Within r²SCAN+D3(BJ), a sheet of LaAt3 (Cmcm) (2 layers) (remark: doubtful) is found to have an electron effective mass of 1.26 electron masses.
Neutral antisite ruthenium on the platinum sublattice (Ru(Pt)) (5-fold site) in Y2RuPt3Ga4 (P-4m2, no. 115) (40-atom cell, from the pure elements) was studied in PET-OMat-S (machine-learned potential), where its formation energy equals 1.65 eV.
CoPd4Ni4 (I4/mmm) was studied in EAM (force field), where its elastic constant C44 equals 80.71 GPa, its highest zone-centre vibration of the computed cell equals 233.1 cm⁻¹, its Poisson's ratio (Hill average) equals 0.357, its longitudinal speed of sound in a polycrystal equals 4.696 km/s, its transverse speed of sound in a polycrystal equals 2.211 km/s and its elastic Debye temperature equals 315.9 K.
Hf2TiS2Se4 (P3m1, no. 156) was studied in HSE06+D3(BJ), where its theoretical widest gap near the Fermi level equals 0.496 eV and its theoretical gap between filled and empty levels equals 0.496 eV.
A niobium dopant on a molybdenum site (Nb(Mo)) in D019 MoCo3 (1 in 6) was studied in r²SCAN+rVV10, where its density of states within about 0.4 eV of the Fermi level equals 0.683 states/eV per atom, its spin polarisation near the Fermi level equals -2.12 %, its net spin moment of the cell equals 10.45 μB and its largest spin moment on one atom equals 0.785 μB.
An arsenic dopant on an aluminum site (As(Al)) in Ti2AlN (P63/mmc, no. 194) (1 in 8) was studied in DFT (PBEsol), where its substitution energy equals -0.33 eV.
ScHf3C2S2 (P3m1, no. 156) was studied in DFT (r2SCAN), where its formation energy equals -1.55 eV per atom.
Mo substituting for Ta (site 2 of 2) in LuScTa2O8 (P2) (1 in 4) was studied in hybrid DFT (HSE06) (remark: doubtful), where its theoretical widest gap near the Fermi level equals 2.168 eV.
The (10-10) surface of MnIr3Al2 (P-3m1, no. 164) (11.0 Å film) was studied in hybrid DFT (HSE06), where its work function equals 4.62 eV.
The (11-20) surface of RbLiSnF6 (P312) (10.8 Å film) was studied in SevenNet-l3i5 (machine-learned potential), where its surface energy equals 0.64 J/m².
The (101) surface of CuAl5 (P4/mmm, no. 123) (8.2 Å film) was studied in HISS, where its work function equals 3.86 eV.
The (11-20) surface of SrAu2Ga2Sn (P-3m1, no. 164) (6.8 Å film) was studied in DFT (r2SCAN), where its work function equals 3.74 eV.
Within DFT (r2SCAN), the (100) surface of ZrIn2Al (I4/mmm) (6.2 Å film) is found to have a work function of 4.26 eV.
NiAgAl2 (Fm-3m, no. 225) was studied in r²SCAN+rVV10, where its volume equals 13.7 Å³ per atom.
Au2FeCoF12 (P-1, no. 2) was studied in r²SCAN+rVV10, where its formation energy equals -1.74 eV per atom.
A chlorine dopant on a phosphorus site (Cl(P)) in MgPt5P (P4/mmm, no. 123) (1 in 4) was studied in DFT (r2SCAN), where its lattice constant a equals 3.928 Å, its lattice constant c equals 7.003 Å, its mean distance from the doped site to its 8 nearest neighbours equals 2.533 Å and its change in volume per atom equals 1.584 %.